Computed values

According to DFT-HSE06, sulfur at the oxygen position in β-gallium sesquioxide (O site in a shell of 3 Ga, mean radius 1.91 Å, charge states +2 and +1 with net moments of 0 μB and 1 μB respectively) (remark: a lower electronic state was found; one charge is never the lowest (negative U); one vibration describes it poorly; from an extrapolated curve; such values missed their lab check) has an electron–phonon coupling strength (Huang–Rhys factor) in charge state +1, from the geometry of charge state +2 of 73.